{"formula": "Li4SiGeO6", "sg": "No. 8", "case": "ε_[001] = -2.4%, uniaxial", "xc": "rigid-ion Morse (force field)", "mean atomic volume [Å^3/atom]": 10.4}